1. Sn5SSe3Te (space group I4mm, No. 107), at 0.5 GPa: SCAN (remark: doubtful: the gap is so narrow that the bands may be crossed or inverted) theoretical E_gap 0.11 eV
2. BaMn2PSb (space group I4mm, No. 107), spins alternating (110) planes: PBEsol (remark: doubtful: the average over energy may be far from the value at the Fermi level itself, and can even change the other way) DOS near E_F (about ±0.4 eV) 0.832 states/eV per atom
3. rocksalt RbF (space group Fm-3m, No. 225), +2% uniaxial strain along [110], other dimensions held: PBEsol theoretical minimum vertical band gap 5.634 eV [observed: unstrained RbF (rock salt, Fm-3m): band gap = 10.3 eV (mostly low-temperature values)]
4. Ag2ZnAlTe4 (space group C2, No. 5): OFR2 DOS near E_F (about ±0.4 eV) 0.531 states/eV per atom